CaY$_2$Rh$_3$ [P4/mmm] was studied in r2SCAN, where its Bader volume averaged over Ca sites equals 13.1 Å3, its Bader volume averaged over Y sites equals 14.3 Å3 and its Bader volume averaged over Rh sites equals 25.9 Å3.

Ca$_6$PtTe$_2$ [P$\bar{6}$2m] was studied in r²SCAN+rVV10, where its Bader volume averaged over Ca sites equals 17.1 Å3, its Bader volume averaged over Pt sites equals 60.6 Å3 and its Bader volume averaged over Te sites equals 51.8 Å3.

Within r2SCAN, Ba$_2$YSn$_2$F$_{11}$ [P3$_2$] is found to have a Bader volume averaged over Ba sites of 24.4 Å3, a Bader volume averaged over Y sites of 12.2 Å3, a Bader volume averaged over Sn sites of 21.8 Å3 and a Bader volume averaged over F sites of 15.3 Å3.

SrGe$_2$B$_2$O$_8$ [Pnma] was studied in r2SCAN, where its Bader volume averaged over Sr sites equals 17.2 Å3, its Bader volume averaged over Ge sites equals 7.8 Å3, its Bader volume averaged over B sites equals 1.2 Å3 and its Bader volume averaged over O sites equals 14.8 Å3.

Within r²SCAN+U, Li$_2$Fe$_2$Si$_4$O$_{11}$ [P$\bar{1}$] is found to have a Bader volume averaged over Li sites of 3.4 Å3, a Bader volume averaged over Fe sites of 9.9 Å3, a Bader volume averaged over Si sites of 2.8 Å3 and a Bader volume averaged over O sites of 15.6 Å3.

NbNi$_5$Pt$_6$ [Cmmm] was studied in r2SCAN, where its Bader volume averaged over Nb sites equals 11.2 Å3, its Bader volume averaged over Ni sites equals 10.3 Å3 and its Bader volume averaged over Pt sites equals 16.7 Å3.

Within r²SCAN+rVV10, CeI2F [P63/mmc] is found to have a Bader volume averaged over Ce sites of 19.4 Å3, a Bader volume averaged over I sites of 45.1 Å3 and a Bader volume averaged over F sites of 12.2 Å3.

Within r2SCAN, Ba$_3$LaCd$_4$ [P4/mmm] is found to have a Bader volume averaged over Ba sites of 32.0 Å3, a Bader volume averaged over La sites of 28.1 Å3 and a Bader volume averaged over Cd sites of 40.6 Å3.

Within r2SCAN, CaMg30HfO32 [P4/mmm] is found to have a Bader volume averaged over Ca sites of 9.8 Å3, a Bader volume averaged over Mg sites of 4.6 Å3, a Bader volume averaged over Hf sites of 12.5 Å3 and a Bader volume averaged over O sites of 14.3 Å3.

Within r2SCAN, Ru$_2$TiSi [P4/mmm] is found to have a Bader volume averaged over Ru sites of 16.5 Å3, a Bader volume averaged over Ti sites of 8.4 Å3 and a Bader volume averaged over Si sites of 11.6 Å3.

HfMnAl2 [Cmcm] was studied in r2SCAN, where its Bader volume averaged over Hf sites equals 16.0 Å3, its Bader volume averaged over Mn sites equals 21.2 Å3 and its Bader volume averaged over Al sites equals 14.5 Å3.

Ni$_3$PtGa$_4$ [R3] was studied in r2SCAN, where its Bader volume averaged over Ni sites equals 12.3 Å3, its Bader volume averaged over Pt sites equals 19.1 Å3 and its Bader volume averaged over Ga sites equals 12.0 Å3.

Sr$_2$MgAg$_4$Ge$_3$ [P$\bar{4}$m2] was studied in r2SCAN, where its Bader volume averaged over Sr sites equals 19.6 Å3, its Bader volume averaged over Mg sites equals 7.8 Å3, its Bader volume averaged over Ag sites equals 25.1 Å3 and its Bader volume averaged over Ge sites equals 24.6 Å3.

SrPuO$_3$ [Pnma] was studied in r²SCAN+U, where its Bader volume averaged over Sr sites equals 17.1 Å3, its Bader volume averaged over Pu sites equals 16.1 Å3 and its Bader volume averaged over O sites equals 15.2 Å3.

Within r2SCAN, La3Si2O8F [C2/c] is found to have a Bader volume averaged over La sites of 18.3 Å3, a Bader volume averaged over Si sites of 2.7 Å3, a Bader volume averaged over O sites of 14.9 Å3 and a Bader volume averaged over F sites of 17.9 Å3.

Within r2SCAN, La$_5$Pt$_3$ [P6$_3$/mcm] is found to have a Bader volume averaged over La sites of 25.2 Å3 and a Bader volume averaged over Pt sites of 32.6 Å3.